Simulation summary

B8 Cr3 Mn1 (space group R-3m) by r²SCAN -> bulk modulus 252 GPa
Co2NiGa4 (space group I4/mmm) by r²SCAN (remark: not an altermagnet) -> transport spin polarization for the optimal current direction 0.00 %, maximum altermagnetic spin splitting 0.00 eV, average altermagnetic spin splitting 0.000 eV
SrTaCu2As3 (space group Pnna) by r²SCAN -> ΔH_f -0.56 eV per atom
(021) Al3 Bi1 Te3 surface (space group Cm) by r²SCAN+rVV10 (remark: may be polar) -> γ_surf 0.58 J/m2
Ti3N (space group P6322), (11-22) surface by r²SCAN -> γ_surf 2.49 J/m2
As1 Ni1 Sc1 (space group F-43m) by r²SCAN -> density 6.10 g/cm^3, signed distance to the hull of all other phases (positive above) 7 meV per atom, cohesive energy E_c 4.93 eV per atom
P2 S6 Zr1 (space group C2/m) by r²SCAN+rVV10 -> ΔH_f -0.70 eV per atom
Co1 K1 Ni1 Se2 (space group C222) by r²SCAN -> ΔH_f -0.63 eV per atom
Cl9 Mn5 Te1 (space group P21212) by HSE06 -> calculated E_g 1.81 eV
SnGeS2 (space group P21), (100) surface by r²SCAN -> γ_surf 0.29 J/m2
Rb2MgSnTe4 (space group I-42m) by r²SCAN+rVV10 -> V/N 35.9 Å³/atom
Fe2Ni2Ir (space group Pmmn) by r²SCAN -> V/N 12.0 Å³/atom
ZrCoNi2P (space group Pmmn) by r²SCAN+rVV10 (remark: the magnetic order is undecided) -> magnetic moment per atom 0.50 μB/atom
(10-10) C2 Mg19 N7 O1 S2 Sb1 surface (space group P63/mmc) by r²SCAN -> γ_surf 1.05 J/m2
In3 O6 W1 (space group R-3) by r²SCAN+U -> largest local moment 1.53 μ_B, μ_0M 0.00 T, ferromagnetic stabilization energy relative to the lowest competing magnetic order -149 meV per magnetic atom
La2 O5 Sb1 (space group P-1) by r²SCAN+rVV10 -> calculated E_g 2.95 eV
CuBS2 (space group Pna21) by r²SCAN -> ΔH_f -0.44 eV per atom
Ge1 In1 Te3 (space group P-31m) by r²SCAN+rVV10 -> bulk modulus 27 GPa
Ag12 Au3 Cu1 S2 Te6 (space group R32) by r²SCAN+rVV10 -> V/N 22.1 Å³/atom
Cd1 Hf2 O5 (space group Cmcm) by HSE06 -> calculated direct gap E_g^dir 4.97 eV, calculated band gap including spin-orbit coupling 4.93 eV
Ge1 In2 N4 Zn1 (space group Pc) by r²SCAN -> ΔH_f -0.20 eV per atom
Ag2 O5 Ru1 Sc1 (space group P2/c) by r²SCAN -> ΔH_f -1.51 eV per atom
Al2 Hf1 N3 (space group R-3m) by r²SCAN -> magnetic moment per atom 0.00 μB/atom
Sc1 Si1 (space group Pmmn) by r²SCAN -> density 3.21 g/cm^3, signed distance to the hull of all other phases (positive above) 106 meV per atom, cohesive energy E_c 5.11 eV per atom, electronic DOS g(E_F) 0.57 per eV per atom; vs expt.: Sc1 Si1 (Cmcm): density = 3.363 g/cm³ (X-ray)